Calculated properties

O-vacancy–F complex near the interface of SiO2 on the basal polar faces of 4H-SiC, 5.0 Å deep in amorphous SiO2 measured from interface 1, SiO2 on the (0001) Si face of 4H-SiC by HISS (remark: one site in one model; the same calculation in HSE06 missed its lab check) → transition level above valence band of 4H-SiC (+1/0) 2.69 eV